First-principles data

formula & system & functional & remark & min. Al-O bond distance [angstrom] & maximum bond distance r$_{max}$(Al–O) [angstrom] & Al(surface)-O(adsorbate) bond distance [angstrom] \\
\hline
bare a-Al$_{2}$O$_{3}$ & surface Al atom (bonded to 3 O, and to O of the adsorbate; 0.1 Å below the adsorbate-free surface's top heavy atom) beside intact adsorbed acetylacetone (enol), coverage 0.90 per nm² & r²SCAN+rVV10 & one small patch, and a learned potential made the glass; at best metastable, as a reacted form is lower & 1.69 & 1.79 & 1.75 \\